Simulation summary

1. TiS2 (titanium sulfide), Sb_Ti in a sheet, 1 of 12 replaced: LDA WF 6.00 eV
2. C49-TiSi2, (001) facet, slab thickness = 7.1 Å: LDA WF 4.64 eV; vs experiment: TiSi2 (Fddd): work function 3.95 eV
3. intermetallic Ti2GaAl (#47), (110) facet, slab thickness = 9.3 Å: r2SCAN WF 4.34 eV
4. TiGaSb (titanium gallium antimonide) (#43), (100) facet, slab thickness = 6.6 Å: LDA WF 4.17 eV
5. LaAlGe (lanthanum aluminum germanide) (#109), (110) facet, slab thickness = 7.7 Å: PBE WF 3.55 eV
6. intermetallic TiMo (#65), (010) facet, slab thickness = 9.3 Å: PBEsol WF 4.20 eV
7. HfTiN (hafnium titanium nitride) (#65), (010) facet, slab thickness = 15.1 Å: PBEsol WF 3.14 eV
8. TaNbC2 (tantalum niobium carbide) (#187), (11-20) facet, slab thickness = 6.1 Å: PBE WF 3.79 eV